Computed values

| formula | space group | system | functional | remark | result |
|---|---|---|---|---|---|
| MgScNi4 | F-43m, cubic | Mn-for-Ni substitution (Mn_Ni), site fraction 1/16 | DFT (r2SCAN) | - | lattice constant a 6.822 Å; mean distance from the doped site to its 6 nearest neighbours 2.405 Å; change in volume per atom 1.587 % |
| δ-AuSn | - | Bi-for-Au substitution (Bi_Au), site fraction 1/16 | DFT (PBEsol) | - | substitution energy 1.44 eV |
| In2Al2N3Sb | Pm, monoclinic | Si-for-N substitution (Si_N) (site 3 of 6), site fraction 1/12 | DFT (r2SCAN) | - | substitution energy 3.10 eV |
| Bi2SSe2 (001) surface | Pnma, orthorhombic | 11.5 Å thin film | DFT (PBEsol) | - | surface energy 0.30 J/m² |
| ordered Cd0.75Zn0.25Se0.75Te0.25 (010) surface | Cm, monoclinic | 10.7 Å thin film | HISS | - | calculated smallest direct gap 2.597 eV |
| Zr2Sn3Se10 | C2/m, monoclinic | atomically thin sheet, 2-layer stack | rVV10 | - | electron affinity 5.47 eV |
| Sn2S3Te | P1 | neutral S vacancy (site 2 of 6), 24-atom cell | rVV10 | - | density of states within about 0.4 eV of the Fermi level 0.259 states/eV per atom |
| ZrNb2MoS8 | P3m1, trigonal | Ta-for-Nb substitution (Ta_Nb) (site 1 of 2), site fraction 1/6 | rVV10 | - | substitution energy 0.04 eV |
| Ni6InSb | P-6m2, hexagonal | - | DFT (PBEsol) | - | density of states within about 0.4 eV of the Fermi level 0.903 states/eV per atom |
| CdI2-type silicon disulfide | - | atomically thin sheet, 1L | r2SCAN+D3(BJ) | - | cleavage energy 0.32 J/m² |
| Hf2B3 | Cmcm | (100) surface, 3.4 Å film | HSEsol | doubtful: it includes the strain energy of another functional's geometry | surface energy 3.57 J/m² |
| MgYPt4Al2 | - | film, in (11-20) orientation,, roughly 9 angstroms thick, using the ordered phase's crystallographic axes, outermost magnesium atoms replaced by cadmium | HISS | - | work function 4.50 eV |